Simulation summary

Calculations on V_O near the interface of orthorhombic Hf0.5Zr0.5O2 with its (100) face on amorphous Al2O3 (1.3 Å into the amorphous Al2O3 from interface 1, at a site bonded to 3 Al) with r²SCAN (remark: one site in one model; a metastable level in HSE06; the same calculation in HSE06 missed its lab check) yield an ε(+1/0) above the valence band of orthorhombic-phase Hf0.5Zr0.5O2 of 2.65 eV.
Calculations on an O vacancy with added H near the interface of orthorhombic Hf0.5Zr0.5O2(100) on amorphous SiO2 (3.0 Å into the orthorhombic Hf0.5Zr0.5O2 from interface 1) with TASK (remark: one site in one model; includes a wider rearrangement of the stack; the same calculation in HSE06 missed its lab check) yield an ε(0/-1) above the valence band of orthorhombic-phase Hf0.5Zr0.5O2 of 4.57 eV.